Calculated properties

Within ωB97M-V/C-PCM//B3LYP-D4, the aqueous reaction H7FO6Si5 (SMILES F[Si]12O[SiH2]O[SiH](O[SiH2]O1)O[SiH2]O2) + H3PO4 → H10FO10PSi5 (SMILES O=P(O)(O)O[Si]1(F)O[SiH2]O[SiH](O[SiH2]O)O[SiH2]O1) (purely implicit solvation in pure water, undissociated molecules at 1 M) (remark: checked against only a few measurements) is found to have a Gibbs energy of reaction at 25 °C of 20.0 kJ/mol.
Within DLPNO-CCSD(T)/CBS//B3LYP-D4 plus ωB97M-V/SMD solvation, HOCl + SiH2(GeH3)2 → HCl + SiH(OH)(GeH3)2 (in water) (purely implicit solvation in pure water, undissociated molecules at 1 M) (remark: checked against only a few measurements) is found to have a Gibbs energy of reaction at 25 °C of -322.5 kJ/mol.
HCl + Cd(OH)(SH)(H2O)2 → H2S + CdCl(OH)(H2O)2 (in water) (purely implicit solvation in pure water, undissociated molecules at 1 M) was studied in LC-ωPBE-D3(BJ)/SMD//B3LYP-D4 (remark: checked against only a few measurements), where its Gibbs energy of reaction at 25 °C equals -46.0 kJ/mol.
the aqueous-phase reaction between H2O and Zr(OH)3(OZrF2(OH)) producing ZrF2(OH)2 and Zr(OH)4 (purely implicit solvation in pure water, undissociated molecules at 1 M) was studied in LC-ωPBE-D3(BJ)/SMD//B3LYP-D4 (remark: checked against only a few measurements), where its Gibbs energy of reaction at 25 °C equals 2.8 kJ/mol.
Within r2SCAN-D4/SMD//B3LYP-D4, S(O)2(OH)(OOH) + SiH2(OH)(SbH2) → H2SO4 + SiH2(OH)(OSbH2) (in water) (purely implicit solvation in pure water, undissociated molecules at 1 M) (remark: checked against only a few measurements) is found to have a Gibbs energy of reaction at 25 °C of -428.9 kJ/mol.
Within DLPNO-CCSD(T)/CBS//B3LYP-D4 plus ωB97M-V/SMD solvation, the aqueous reaction H2F2O2Si2 (SMILES F[Si]1(F)O[SiH2]O1) + H3PO4 → SiF2(OSiH2OH)(OP(O)(OH)2) (purely implicit solvation in pure water, undissociated molecules at 1 M) (remark: checked against only a few measurements) is found to have a Gibbs energy of reaction at 25 °C of -95.0 kJ/mol.
Within LC-ωPBE-D3(BJ)/SMD//B3LYP-D4, HF + SiF3(SiH2OH) → SiF4 + SiH3(OH) (in water) (purely implicit solvation in pure water, undissociated molecules at 1 M) (remark: checked against only a few measurements; the continuum hydrates HF too weakly) is found to have a Gibbs energy of reaction at 25 °C of -125.7 kJ/mol.
the aqueous-phase reaction between HF and Si(OH)3(Si(GeH3)3) producing SiF(OH)3 and SiH(GeH3)3 (purely implicit solvation in pure water, undissociated molecules at 1 M) was studied in PBE0-D3(BJ)/SMD//B3LYP-D4 (remark: checked against only a few measurements; the continuum hydrates HF too weakly), where its Gibbs energy of reaction at 25 °C equals -127.8 kJ/mol.
Within ωB97M-V/SMD//B3LYP-D4, the aqueous reaction HCl + Ge(OH)(OGeH3)3 → GeH3(OH) + GeCl(OH)(OGeH3)2 (undissociated molecules at 1 mol/L in pure water, no explicit solvent) (remark: checked against only a few measurements) is found to have a Gibbs energy of reaction at 25 °C of -31.8 kJ/mol and an electronic energy of reaction of -28.7 kJ/mol.
the aqueous reaction HOCl + GeH(SiH3)3 → HCl + Ge(OH)(SiH3)3 (undissociated molecules at 1 mol/L in pure water, no explicit solvent) was studied in PBE0-D3(BJ)/SMD//B3LYP-D4 (remark: checked against only a few measurements), where its Gibbs energy of reaction at 25 °C equals -252.4 kJ/mol.
Si(OH)2(CH3)(OSiH3) + S(O)2(OH)(OOH) → Si(OH)2(OCH3)(OSiH3) + H2SO4 (in water) (purely implicit solvation in pure water, undissociated molecules at 1 M) was studied in LC-ωPBE-D3(BJ)/SMD//B3LYP-D4 (remark: checked against only a few measurements), where its Gibbs energy of reaction at 25 °C equals -351.8 kJ/mol.
SiF3(NHBH2) + H2O → BH2(NH2) + SiF3(OH) (in water) (purely implicit solvation in pure water, undissociated molecules at 1 M) was studied in LC-ωPBE-D3(BJ)/SMD//B3LYP-D4 (remark: checked against only a few measurements), where its Gibbs energy of reaction at 25 °C equals -53.2 kJ/mol.